r2SCAN+rVV10 run on tetragonal Sn(100) on hexagonal AlB₂(101̄2) finished: work of separation W_sep = 1.33 J/m2, shortest nearest-neighbor distance across the interface = 2.44 Å, Φ(Sn) − Φ(AlB₂) = -1.02 eV
r2SCAN+rVV10 run on chalcopyrite CuInTe₂(110) on cubic PbS(110) finished: work of separation W_sep = 0.806 J/m2, shortest nearest-neighbor distance across the interface = 2.29 Å, interfacial dipole = 0.587 eV
r2SCAN+rVV10 run on CrB-type TaB(001) on α-SeO₂(100) (remark: this method failed a lab check: work of separation) finished: work of separation W_sep = 3.20 J/m2
r2SCAN+rVV10 run on tetragonal PbTiO₃(210) on cubic BaSnO₃(110), fit 2 finished: work of separation W_sep = 1.95 J/m2, shortest nearest-neighbor distance across the interface = 1.83 Å, interfacial dipole = -0.230 eV